First-principles data

Formula; Space group; Theory; Remark; Bulk over shear modulus; Longitudinal sound speed [km/s]; Transverse sound speed [km/s]; Mean sound speed [km/s]; Debye temperature [K]; Minimum lattice thermal conductivity [W/(m K)]
FeMg2O3; Cm; r2SCAN+U; -; 1.60; 8.43; 4.92; 5.46; 765; 2.2
Sc3AsTe3; P6_3/m; r2SCAN+rVV10; metallic, and in good metals electrons carry most of the heat; 1.48; 4.02; 2.40; 2.65; 253; 0.51
BiInSc4N2; P-6m2; r2SCAN; metallic, and in good metals electrons carry most of the heat; 1.67; 5.53; 3.19; 3.54; 407; 0.99
KH2PO3S; Cm; r2SCAN; -; 1.72; 4.54; 2.60; 2.89; 354; 0.92
Rh2MgSe4; Fd-3m; r2SCAN; -; 2.80; 4.64; 2.28; 2.56; 275; 0.66
InMg2La2; C2/m; r2SCAN; metallic, and in good metals electrons carry most of the heat; 1.61; 3.57; 2.09; 2.31; 225; 0.46
C30H30Dy2N2O16; P-1; r2SCAN+rVV10; -; 2.43; 4.23; 2.18; 2.44; 340; 1.0
FeBiO4; I4_1md; r2SCAN+U; -; 2.24; 6.00; 3.17; 3.55; 460; 1.3
Ni2CaO4; P2/c; r2SCAN+U; -; 2.37; 6.78; 3.52; 3.94; 525; 1.5
NbTiSr2O6; P4/mmm; r2SCAN+U; metallic, and in good metals electrons carry most of the heat; 1.75; 7.79; 4.44; 4.93; 631; 1.7
Pd3NaGe2; Imma; r2SCAN; metallic, and in good metals electrons carry most of the heat; 2.55; 4.52; 2.29; 2.57; 294; 0.75
BaPd4CuSb2; R-3m; r2SCAN; metallic, and in good metals electrons carry most of the heat; 3.14; 3.66; 1.73; 1.95; 211; 0.53
Ni9Sc2Ca; R-3m; r2SCAN; metallic, and in good metals electrons carry most of the heat; 2.25; 5.92; 3.13; 3.50; 440; 1.2
Hf3Ir5B2; P4/mbm; r2SCAN; metallic, and in good metals electrons carry most of the heat; 1.95; 5.11; 2.82; 3.15; 385; 1.0
HfMnSb2O8; Cmmm; r2SCAN+U; -; 2.06; 6.72; 3.65; 4.07; 529; 1.5
Pd2Ni13; P-1; r2SCAN; metallic, and in good metals electrons carry most of the heat; 3.11; 5.49; 2.60; 2.93; 388; 1.2
MgCuO2; P2_1/m; r2SCAN; -; 1.58; 6.67; 3.91; 4.33; 601; 1.7
ZrPd5Sb; P4/mmm; r2SCAN; metallic, and in good metals electrons carry most of the heat; 3.10; 4.63; 2.20; 2.47; 283; 0.74
V2NiRu; P4/mmm; r2SCAN; metallic, and in good metals electrons carry most of the heat; 2.72; 6.14; 3.05; 3.43; 438; 1.3
RbCrUO6(NO3); P21/c; r2SCAN; -; 2.45; 2.85; 1.46; 1.64; 189; 0.48
V2Bi4O11; Cm; r2SCAN; -; 1.74; 3.45; 1.97; 2.19; 269; 0.70
Ga3PdZr3; C2/m; r2SCAN; metallic, and in good metals electrons carry most of the heat; 2.03; 5.36; 2.92; 3.26; 367; 0.89
MoWTeSeS2; P3m1; r2SCAN+rVV10; metallic, and in good metals electrons carry most of the heat; 1.46; 3.70; 2.21; 2.45; 267; 0.61
ErPS4; I4_1/acd; r2SCAN; -; 1.78; 4.52; 2.56; 2.84; 300; 0.67
BeIr5Mg2B2; P4/mbm; r2SCAN; metallic, and in good metals electrons carry most of the heat; 2.09; 5.26; 2.85; 3.18; 411; 1.1
Cd2PtBa; Cmcm; r2SCAN; metallic, and in good metals electrons carry most of the heat; 2.10; 2.87; 1.55; 1.73; 174; 0.38
Sc5MgNi4; P4/mmm; r2SCAN; metallic, and in good metals electrons carry most of the heat; 2.06; 5.48; 2.97; 3.32; 383; 0.95
InMnBa2S5; Cmc2_1; r2SCAN+rVV10; -; 2.98; 3.87; 1.86; 2.09; 213; 0.49
Sm3Au3Bi4; I-43d; r2SCAN+rVV10; -; 1.99; 3.35; 1.84; 2.05; 206; 0.45
Bi5S8; F-43m; r2SCAN+rVV10; metallic, and in good metals electrons carry most of the heat; 5.34; 2.84; 1.10; 1.25; 120; 0.29
IrMnCrTi; F-43m; r2SCAN; metallic, and in good metals electrons carry most of the heat; 1.65; 5.48; 3.17; 3.52; 432; 1.1
GaZnNi6; P4/mmm; r2SCAN; metallic, and in good metals electrons carry most of the heat; 2.38; 5.81; 3.01; 3.37; 451; 1.3